Simulation summary

| compound | case | theory | remark | result |
|---|---|---|---|---|
| otherwise clean GaN(11-20) surface | reaction N2H4(g) + C2H5* → N2H3* + C2H6(g) (exchange with a surface group; the molecule's H atom bonds to the surface group's C atom, and the rest of the molecule stays on the surface) at a surface Ga atom, neighbouring N atom carrying H, lateral cell area 1.14 nm² | rev-vdW-DF2//r2SCAN+rVV10 | not checked against measurements | adsorption energy before reaction (negative if bound) -1.93 eV; reaction energy ΔE, separated reactants → separated products -0.56 eV; energy of the separated products relative to the separated reactants, at the best site found -1.23 eV; ΔE$_{rxn}$ from the separated reactants to the adsorbed products, prior to desorption -0.84 eV; desorption energy of the volatile product 0.28 eV |
| Ge(001)-(2×1) with all other surface sites capped by H | reaction Si2Cl6(g) → Si2Cl5* + Cl* (dissociative adsorption) at the two atoms of one dimer (bare Ge and bare Ge), 2.56 nm² supercell | HSE06-D3(BJ)//r2SCAN+rVV10 with a ωB97M-V cluster correction | not checked against measurements | adsorption energy before reaction (negative if bound) -0.72 eV; energy of the product relative to the separated reactants -2.12 eV |
| α-cristobalite SiO$_{2}$(101) with a single-silanol surface concentration of 4.9 × 10¹⁴ cm⁻² | reaction O-WF4(OH)* + H2O → O-WF3(OH)2* + HF (co-reactant's ligand exchange; following O-H* + WF6 → O-WF5* + HF and then O-WF5* + H2O → O-WF4(OH)* + HF; the grafted W is bonded to one O of the surface), cell area 1.63 nm² | r2SCAN+rVV10 | not checked against measurements | reactant adsorption energy (negative if bound) -0.86 eV; overall reaction energy ΔE (isolated reactants → isolated products) 0.31 eV; E(separated products) − E(separated reactants) at the best site found 0.24 eV; energy of the adsorbed products relative to the separated reactants, prior to desorption -0.27 eV; energy of desorption of the volatile reaction product 0.59 eV |
| Si(100)-(2×1):H (one H per dimer atom) | reaction Si-H* + SiH2Me2 → Si-SiHMe2* + H2 (ligand exchange on a hydrogen-ended surface), cell area 1.18 nm² | rev-vdW-DF2//r2SCAN+rVV10 | not checked against measurements | reactant adsorption energy (negative if bound) -0.30 eV; overall reaction energy ΔE (isolated reactants → isolated products) -0.34 eV; energy of the adsorbed products relative to the separated reactants, prior to desorption -0.37 eV; energy of desorption of the volatile reaction product 0.03 eV |
| β-Si$_{3}$N$_{4}$(0001) surface with 6.0 NH$_{2}$/nm² and 6.0 NH/nm² | reaction N-H* + SiH3Me → N-SiH2Me* + H2 (first ligand exchange), cell area 1.50 nm² | HSE06-D3(BJ)//r2SCAN+rVV10 with a CCSD(T) cluster correction | not checked against measurements | reactant adsorption energy (negative if bound) -0.33 eV; overall reaction energy ΔE (isolated reactants → isolated products) -0.78 eV; energy of the adsorbed products relative to the separated reactants, prior to desorption -0.81 eV; energy of desorption of the volatile reaction product 0.03 eV |